With a photodiode's simulation (drift-diffusion, with HSE06's gap and AMSET on r2SCAN's bands), we obtain for h-YInO3 a QE at 193 nm of 100 %.